With HSE06 on r2SCAN geometries, we obtain for a Zn atom (bonded to 4 O; to 5 O without the defect; 2.36 Å from the defect) at an O vacancy holding one H (charge +1; as H on metal; the missing O was bonded to 2 Ga and 2 Zn; nearest metals Ga at 2.2 Å, Zn at 2.4 Å, Ga at 2.4 Å, Zn at 2.6 Å and Ga at 3.5 Å) in amorphous ternary oxide containing gallium and zinc in a mole ratio of 2 to 1 (remark: such values missed their lab check; a learned potential made the glass) a ⁶⁷Zn quadrupole coupling constant (C_Q) of -24.5 MHz.
Calculations on a free-standing 0.76 nm thick (111) film of CoSi (P213) (12 atomic layers, unlike faces with the top one Co-terminated and cut 0.71 Å above the next Si layer, with 3 H atoms/nm² adsorbed in an ordered layer on the top face, 300 K, current along [1-21]) with RPBE on rescaled r2SCAN geometries (remark: not checked against measurements; functionals differ widely on its moments) yield a width-normalised ballistic conductance for a chemical potential shift of -0.2 eV of 1.59 G₀/nm, a width-normalised ballistic conductance for a chemical potential shift of -0.1 eV of 2.12 G₀/nm, a width-normalised ballistic conductance for a chemical potential shift of +0.1 eV of 2.58 G₀/nm and a width-normalised ballistic conductance for a chemical potential shift of +0.2 eV of 1.61 G₀/nm.
Calculations on P on Si's site next to interstitial F in zinc-blende SiGe (F-43m) (an ordered alloy, charge 0, Cs symmetry, atom: the defect's P, with 4 Ge and 1 F as neighbours) with r²SCAN yield a maximum eigenvalue of the atom's 3×3 on-site Hessian block (all other atoms frozen) of 13.3 eV/Å², an on-site force constant along the intermediate principal axis (all other atoms fixed) of 10.9 eV/Å² and a smallest eigenvalue of the on-site force-constant matrix with all other atoms held fixed of 10.8 eV/Å².
Calculations on the reaction HI* → H* + I* on Ir(111) precovered with 1.9 (Cp) per nm² (surface cell area 1.61 nm²) with harmonic transition-state theory on optB88-vdW//rev-vdW-DF2 (remark: the same calculation in rev-vdW-DF2 missed its lab check on clean surfaces' barriers; the layer has a lower arrangement that the search missed; counts from the reactant's rearranged layer; the top may be too high, as its layer is in a higher form than the reactant's; any barrier to entering the layer is left out; the saddle is mainly another motion than the bond's breaking) yield a log10 of the reactive uptake coefficient at 300 °C, excluding site blocking by the layer of -0.2.